DFT results

With hybrid DFT (HSE06), we obtain for double perovskite calcium magnesium tungstate a calculated least direct gap of 4.96 eV.

With DFT (r2SCAN), we obtain for LiCuCrO4 [I-4] a calculated least direct gap of 0.93 eV.

Experimentally, CuI (F-43m) has a band gap of 2.95 eV (298 K). Calculations on copper iodide (CuI) [Pmm2] with hybrid DFT (HSE06) yield a calculated least direct gap of 1.81 eV.

Calculations on TcO(SO4)·H2O [C2/m] with DFT (r2SCAN) yield a calculated least direct gap of 1.27 eV.

Calculations on La4O4Te3 [Amm2] with hybrid DFT (HSE06) yield a calculated least direct gap of 1.38 eV, a density of 6.48 g/cm³ and an energy above competing phases of 51 meV/atom.

With DFT (r2SCAN), we obtain for LiDySe2 [R-3m] (remark: 4f levels left out) a calculated least direct gap of 3.13 eV.

With hybrid DFT (HSE06), we obtain for RbDy2CuSe4 [Cmcm] (remark: 4f levels left out) a calculated least direct gap of 1.94 eV.

With r2SCAN+U+rVV10, we obtain for Rb2MnF5 [Cmc21] a calculated least direct gap of 1.72 eV.